Ru(0001), with a quarter layer of O in hcp hollows (2×2), band of the Al-C stretch of CH3 bonded to Al and Ru (mixed with the symmetric Ru-O stretch of O bonded to Al and three Ru; Al-C stretch of CH3 bonded to Al; the lower in wavenumber of 2 such; one mode per cell) at the reacting site after the step AlMe3 → AlMe2* + Me*, 1.0 nm² cell by PBEsol (remark: not checked against measurements; the product may have lower forms) → infrared intensity (per cell, field normal to the surface) 11 km/mol
amorphous In-Zn oxide (In:Zn = 1:2), O atom (bonded to 1 In and 3 Zn; 2.58 Å from the defect) at an O vacancy (charge 0; the missing O was bonded to 4 Zn; nearest metals Zn at 1.4 Å, Zn at 1.6 Å, Zn at 1.7 Å, Zn at 2.3 Å and Zn at 3.1 Å) by LAK on r2SCAN geometries (remark: such values missed their lab check; a learned potential made the glass) → quadrupole coupling C_Q of ¹⁷O -3.74 MHz
4H-SiC, N at the C position complexed with O at the C position, hh configuration (hexagonal C site + hexagonal C site), total magnetic moment 1 μB for q = +2 and 0 μB for q = +1, metastable configuration for q = +1 by DD-r2SCAN (remark: the pair isn't bound at some charges; such values missed their lab check) → emission width at 0 K (electron capture at charge +2) 0.31 eV, emission width at 0 K (hole capture at charge +1) 0.57 eV
ordered In0.25Al0.75As in No. 215, Sc at the In position, atomically ordered alloy by DD-RSH-CAM → only stable charge 0.00 e